Calculated properties

DFT-r2SCAN gives a randomly mixed alloy of MoTaB (I4/mcm, #140) (remark: The cell didn't keep the structure that is given, since the atoms of one kind of site moved 0.22 Å together, so its values are those of a distorted form) a ΔH$_{f}$ of -0.5 eV atom⁻¹.